Computed values

## ordered Ga₀.₅Al₀.₅N in #156, neutral vacant aluminum site, supercell size: 36 atoms
GGA-PBEsol results
remark: doubtful: the moment doesn't fit the electron count, so bands are partly filled on this k-mesh
net μ_spin per cell: 0.588 μB
largest single-site spin moment (m_max): 0.467 μB